DFT results

Calculations on C segregated to the coincidence interface between Mo(110) and N-terminated wurtzite AlN(000$\bar{1}$) (areal solute density 1/0.84 nm⁻², commensurate 6:5 surface cells, θ = 19.5°, ε(AlN) = 1.4%, -0.6%) with r2SCAN meta-GGA (remark: this method missed its lab check; an idealized interface, with no sites tried inside the AlN; includes a transfer of charge that parted faces wouldn't have) yield a Rice-Wang change in the work of separation per solute atom (negative if embrittling) (solute on the AlN fracture surface) of -1.44 eV and a change in the work of separation per area (solute on the AlN fracture surface) of -0.27 J/m².
Calculations on an In atom (bonded to 5 O; to 6 O without the defect; 2.41 Å from the defect) at an O vacancy holding one H (charge +1; as H on metal; the missing O was bonded to 2 In and 2 Zn; nearest metals Zn at 2.0 Å, In at 2.1 Å, In at 2.4 Å, Zn at 2.6 Å and Zn at 3.1 Å) in a-InGaZnO (In:Ga:Zn = 3:1:1) with LAK on r2SCAN geometries (remark: such values missed their lab check, which had only other elements; a learned potential made the glass) yield a quadrupole coupling C_Q of ¹¹⁵In of 295 MHz.
With transition-state theory on HSE06-D3(BJ)//r2SCAN+rVV10, we obtain for the reaction GeH4(g) → GeH3* + H* (dissociative adsorption; GeH3 goes to the Ge atom and H to the Si atom) at the two atoms of one dimer (bare Ge and bare Si) on clean (001) surface of germanium with 2×1 periodicity (2.56 nm² supercell) (remark: r2SCAN+rVV10 missed its lab check on barriers) a log10 of the rate of crossing the barrier in s⁻¹ (from the gas at 1 Torr, per free site, 300 °C) of 2.7, a log10 of the rate of crossing the barrier in s⁻¹ (from the gas at 1 Torr, per free site, 400 °C) of 2.7, a log10 of the rate of crossing the barrier in s⁻¹ (from the gas at 1 Torr, per free site, 500 °C) of 2.8, a log10 of the rate constant of crossing the barrier in s⁻¹ (from the adsorbed state, 300 °C) of 8.0, a log10 of the rate constant of crossing the barrier in s⁻¹ (from the adsorbed state, 400 °C) of 8.7 and a log10 of the rate constant of crossing the barrier in s⁻¹ (from the adsorbed state, 500 °C) of 9.2.
With RPBE//r2SCAN+rVV10, we obtain for the etch step (*Si)3SiBr + Br(g) → (*Si)2SiBr2 + *Si• (Br• breaking the Si-Si back bond) on Si(111), with one H on each top Si atom (1.15 nm² cell) (remark: r2SCAN+rVV10 missed its lab check on barriers; a barrierless path may exist; its electronic state is in doubt; semilocal DFT tends to lower or remove radicals' barriers; the etchant has already bound at the start; the saddle covers only part of the step; the saddle may be that of another motion) a reverse barrier of 0.00 eV.